DFT results

| formula | space group | system | theory | remark | result | measured |
|---|---|---|---|---|---|---|
| C2Ge5Si5 | Pm | - | MACE-MPA-0 (machine-learned potential) | - | E_form 0.3 eV per atom | - |
| beta-germanium(IV) nitride | #176 | uniaxial strain ε = -2% along [0001] | PET-MAD-S 1.6 (machine-learned potential) | - | volume 12 Å3/atom | - |
| orthorhombic PbSi3CGe3 | #25 | - | GGA-PBEsol | - | density of states within about 0.2 eV of the Fermi energy 0.214 states/eV per atom | - |
| orthorhombic Al3PAs2 | #44 | - | r²SCAN | doubtful | electron effective mass m* 0.32 m0 | - |
| SrSnHfZrO6 | R3m | -1.5% biaxial strain in the (0001) plane | CHGNet 0.3.0 (machine-learned potential) | - | volume 15 Å3/atom | - |
| tetragonal Sr2Ti2P2OF2 | #139 | - | GGA-PBEsol | - | E_form -2.5 eV per atom | - |
| MoAs2 | C2/m | - | GGA-PBE | - | density of states within about 0.2 eV of the Fermi energy 0.359 states/eV per atom | - |
| orthorhombic ZrTa3Si4 (zirconium tantalum silicide) | #25 | external pressure of 12 GPa | r²SCAN | - | density of states within about 0.2 eV of the Fermi energy 0.374 states/eV per atom | - |
| hexagonal WSTe | #187 | uniaxial strain ε = +2% along [1-100] | PET-OMat-S+D3(BJ) (machine-learned potential) | - | volume 21 Å3/atom | - |
| monoclinic Fe-Co compound FeCo2 | #12 | - | GGA-PBEsol | - | net spin moment 1.9 μB per atom | - |
| trigonal Co-Cu-Ni compound CoCuNi | #156 | - | PW91 | - | density of states within about 0.2 eV of the Fermi energy 1.043 states/eV per atom; mean Fermi velocity ⟨vF⟩ 3.075 10⁵ m/s; spin polarisation near the Fermi level -66.77 %; max. atomic spin moment ms 1.625 μB | - |
| gallium(III) arsenide | - | - | PBE0@PBE | - | theoretical energy gap 1.4 eV | band gap = 1.4 eV (cubic, 298 K) |